DFT results

Calculations on PbFCl-type lanthanum sulfofluoride with Boltzmann equation in the hybrid HSE06 yield a relative coherence contribution to the lattice thermal conductivity at room temperature (BTE, HSE06) of 4.25 %, a ratio of maximum to minimum directional lattice thermal conductivity at room temperature from the Boltzmann transport equation with HSE06 of 1.06, a lattice contribution to the thermal conductivity at room temperature, minimized over direction (Boltzmann equation, HSE06 hybrid functional) of 3.94 W/m-K, a HSE06 mean relative line width of the phonon modes at room temperature from the Peierls-Boltzmann equation of 2.43 %, an orientationally averaged κ<sub>ph</sub> at room temperature from the BTE with HSE06 force constants of 4.10 W/m-K and an average lattice thermal conductivity at room temperature for a grain size of 20 nm (HSE06) of 2.22 W/m-K.

Calculations on 4H-zinc monosulfide with r²SCAN yield a LTC in the direction of easiest heat flow at room temperature from the phonon Boltzmann equation at the r2SCAN level of 31.36 W/m-K.